DFT results

Hg-1234 (HgCu4Ca3Ba2O10) was studied in r²SCAN+U, where its mean free path at which the normalized cumulative κ_ph reaches 0.5 at room temperature in r²SCAN+U BTE calculations equals 6.4 nm and its four-phonon scattering fraction for heat-carrying modes at room temperature from the Boltzmann transport equation with r2SCAN+U equals 11.0 %.
Within r²SCAN+U, FeMnYO5 [Pbam] is found to have a mean free path at which the normalized cumulative κ_ph reaches 0.5 at room temperature in r²SCAN+U BTE calculations of 67.7 nm and a four-phonon scattering fraction for heat-carrying modes at room temperature from the Boltzmann transport equation with r2SCAN+U of 2.9 %.
Sr3Cu2O5 [Immm] was studied in r²SCAN+U, where its mean free path at which the normalized cumulative κ_ph reaches 0.5 at room temperature in r²SCAN+U BTE calculations equals 27.4 nm and its four-phonon scattering fraction for heat-carrying modes at room temperature from the Boltzmann transport equation with r2SCAN+U equals 4.8 %.
CoCrB2O6 [P2/c] was studied in r²SCAN+U, where its mean free path at which the normalized cumulative κ_ph reaches 0.5 at room temperature in r²SCAN+U BTE calculations equals 76.5 nm and its four-phonon scattering fraction for heat-carrying modes at room temperature from the Boltzmann transport equation with r2SCAN+U equals 2.0 %.
Within r²SCAN+U, orthorhombic TiGdO3 is found to have a mean free path at which the normalized cumulative κ_ph reaches 0.5 at room temperature in r²SCAN+U BTE calculations of 53.2 nm and a four-phonon scattering fraction for heat-carrying modes at room temperature from the Boltzmann transport equation with r2SCAN+U of 5.6 %.
Within r²SCAN+U, Ti2V4O9 [P-3c1] is found to have a mean free path at which the normalized cumulative κ_ph reaches 0.5 at room temperature in r²SCAN+U BTE calculations of 69.7 nm and a four-phonon scattering fraction for heat-carrying modes at room temperature from the Boltzmann transport equation with r2SCAN+U of 3.0 %.
VMg2O3 [P-3m1] was studied in r²SCAN+U, where its mean free path at which the normalized cumulative κ_ph reaches 0.5 at room temperature in r²SCAN+U BTE calculations equals 23.2 nm and its four-phonon scattering fraction for heat-carrying modes at room temperature from the Boltzmann transport equation with r2SCAN+U equals 9.1 %.
FeNi2F6 [Pbcn] was studied in r²SCAN+U, where its mean free path at which the normalized cumulative κ_ph reaches 0.5 at room temperature in r²SCAN+U BTE calculations equals 19.9 nm and its four-phonon scattering fraction for heat-carrying modes at room temperature from the Boltzmann transport equation with r2SCAN+U equals 8.0 %.
WCu2PbO6 [Cmcm] was studied in r²SCAN+U, where its mean free path at which the normalized cumulative κ_ph reaches 0.5 at room temperature in r²SCAN+U BTE calculations equals 19.2 nm and its four-phonon scattering fraction for heat-carrying modes at room temperature from the Boltzmann transport equation with r2SCAN+U equals 23.4 %.
MoO5P [Cc] was studied in r²SCAN+U, where its mean free path at which the normalized cumulative κ_ph reaches 0.5 at room temperature in r²SCAN+U BTE calculations equals 29.1 nm and its four-phonon scattering fraction for heat-carrying modes at room temperature from the Boltzmann transport equation with r2SCAN+U equals 18.5 %.
Within r²SCAN+U, AgCu3O4 [P42/m] is found to have a mean free path at which the normalized cumulative κ_ph reaches 0.5 at room temperature in r²SCAN+U BTE calculations of 65.9 nm and a four-phonon scattering fraction for heat-carrying modes at room temperature from the Boltzmann transport equation with r2SCAN+U of 5.3 %.
Ti8Pb8O23 [Pm] was studied in r²SCAN+U, where its mean free path at which the normalized cumulative κ_ph reaches 0.5 at room temperature in r²SCAN+U BTE calculations equals 11.1 nm and its four-phonon scattering fraction for heat-carrying modes at room temperature from the Boltzmann transport equation with r2SCAN+U equals 12.7 %.